Computed values

When an atomically thin sheet of Sb₂S₂Te (R3m) (1 layer) is calculated with HSE06+D3(BJ) (remark: doubtful), the electron affinity (EA) is 3.93 eV.